First-principles data

triclinic C4N4Nb5Zr3 in P1, #1 was studied in hybrid DFT (HSE06), where its N(E) within ~0.4 eV of E_F equals 0.239 states/eV per atom.
Within DFT (PBEsol), Fe-site Mo in tetragonal FeNi2Pt in I-4m2, #119 (dopant: Mo, 12.5%) is found to have a N(E) within ~0.4 eV of E_F of 1.073 states/eV per atom, a spin polarization near E_F of -28.60 %, a total spin magnetic moment of the cell of 29.81 Bohr magnetons and a highest spin moment of any atom of 2.962 Bohr magnetons.
Within rMS-RPBEl, tetragonal Mo5Nb4 in I4/mmm, #139 is found to have a N(E) within ~0.4 eV of E_F of 0.640 states/eV per atom.
monoclinic AgCuSnTe3 in P21/m, #11 was studied in DFT (PBEsol), where its N(E) within ~0.4 eV of E_F equals 0.450 states/eV per atom, its Hill-averaged shear modulus G_H equals 18.55 GPa, its VRH Young's modulus equals 49.89 GPa, its Poisson's ratio (Hill) equals 0.345, its longitudinal sound velocity v_l (polycrystalline) equals 3.266 km s⁻¹ and its transverse acoustic velocity v_T in polycrystalline form equals 1.589 km s⁻¹.
Within DFT (PBEsol), hexagonal BaPd6Sb4 in P-6m2, #187 is found to have a N(E) within ~0.4 eV of E_F of 0.476 states/eV per atom.
Within OFR2, Sn4S3SeTe4 in Cm is found to have a N(E) within ~0.4 eV of E_F of 0.365 states/eV per atom.
A neutral C interstitial in PtCu3Zn4 in Pmma (32-atom cell) was studied in r2SCAN+SOC, where its N(E) within ~0.4 eV of E_F equals 0.269 states/eV per atom.
Within mBEEF, hexagonal As3Rh6SbSr in P-6m2, #187 is found to have a N(E) within ~0.4 eV of E_F of 0.481 states/eV per atom.
Within DFT (PBEsol), V substituting for Ta in TaNb2AlB8 in P6/mmm (1 in 4) is found to have a N(E) within ~0.4 eV of E_F of 0.264 states/eV per atom.
Within DFT (r2SCAN), cubic Co4RhTa in F-43m, #216 is found to have a N(E) within ~0.4 eV of E_F of 1.030 states/eV per atom, a spin polarization near E_F of -59.69 % and a highest spin moment of any atom of 1.869 Bohr magnetons.
monoclinic Se5SiY5 in C2/m, #12 was studied in OFR2, where its N(E) within ~0.4 eV of E_F equals 0.219 states/eV per atom.
Ni-site Fe (4-fold site) in orthorhombic Ca2Ni3RhSb4 in C222, #21 (1 out of 9) was studied in DFT (PBEsol), where its N(E) within ~0.4 eV of E_F equals 0.588 states/eV per atom, its spin polarization near E_F equals -1.03 %, its total spin magnetic moment of the cell equals 2.326 Bohr magnetons and its highest spin moment of any atom equals 2.115 Bohr magnetons.
Within HISS, Ge-site Al (5-fold site) in tetragonal CaGe3Zn4 in P4/mmm, #123 (1 out of 12) is found to have a N(E) within ~0.4 eV of E_F of 0.135 states/eV per atom.
TiNb2N3 in P-6m2 was studied in mBEEF, where its N(E) within ~0.4 eV of E_F equals 0.356 states/eV per atom.
MgHf3Pd12 in P4/mmm was studied in DFT (PBEsol) (remark: doubtful), where its N(E) within ~0.4 eV of E_F equals 0.401 states/eV per atom.
Ti substituting for Zr in Zr2Al3 in Fdd2 (1 in 12) was studied in hybrid DFT (HSE06), where its N(E) within ~0.4 eV of E_F equals 0.420 states/eV per atom.
Within r2SCAN+SOC, tetragonal PtSi2Zr2 in P4/mbm, #127 is found to have a N(E) within ~0.4 eV of E_F of 0.406 states/eV per atom.
Within DFT (r2SCAN), Se-site Te in orthorhombic As3Sc4Se in Cmmm, #65 (1 out of 4) is found to have a N(E) within ~0.4 eV of E_F of 0.269 states/eV per atom.
Within hybrid DFT (HSE06), a neutral H interstitial defect in orthorhombic GePd4 in Cmmm, #65 (30-atom supercell) is found to have a N(E) within ~0.4 eV of E_F of 0.300 states/eV per atom.
Within optB86b-vdW, Zr substituting for Ta in TiTaNbRu3 in P4mm (1 in 4) is found to have a N(E) within ~0.4 eV of E_F of 0.821 states/eV per atom.
A neutral missing Sc atom (14-fold site) in rhombohedral Cu2IrSc4Zn in R-3m, #166 (32-atom supercell) was studied in DFT (r2SCAN), where its N(E) within ~0.4 eV of E_F equals 0.630 states/eV per atom.
Within r2SCAN+rVV10, Ta-site Na (13-fold site) in tetragonal SeTa2 in P4/nmm, #129 (1 out of 16) is found to have a N(E) within ~0.4 eV of E_F of 0.419 states/eV per atom.
cubic CrNb in Pm-3m, #221 was studied in r2SCAN-L, where its N(E) within ~0.4 eV of E_F equals 1.085 states/eV per atom.
tetragonal GeYZr in I4/mmm, #139 was studied in r2SCAN+D3(BJ)+SOC, where its N(E) within ~0.4 eV of E_F equals 0.958 states/eV per atom.